SevenNet-0 (machine-learned potential) run on ordered Mg0.5Cd0.25Zn0.25O (No. 115), uniaxial strain ∥ [001]: -0.5% finished: volume = 13.4 Å³/atom